DFT results

crystal & symmetry & method & compression modulus [GPa] \\
\hline
tetragonal beryllium cadmium selenide (BeCdSe$_{2}$) & I$\bar{4}$2d & HSE06 & 64 \\